- BaSrCa2O2S2 (P3m1, no. 156): DFT-PBEsol elastic tensor component C33 78.42 GPa, elastic tensor component C44 24.63 GPa, Poisson's ratio (Voigt–Reuss–Hill average) 0.330, aggregate compressional wave velocity VP 4.878 km s⁻¹, S-wave velocity of the polycrystalline material 2.457 km s⁻¹, θD from elastic constants 284.9 K
- LaNiRuGe2 (I-4m2, no. 119): DFT-PBEsol elastic tensor component C33 156.3 GPa, elastic tensor component C44 82.23 GPa, orientationally averaged unscreened plasma frequency 3.927 eV, intraband plasma energy for polarisation parallel to the basal plane 3.199 eV, unscreened plasma frequency along c 5.080 eV, bulk resistivity × MFP, directional mean 15.32 10⁻¹⁶ Ω m²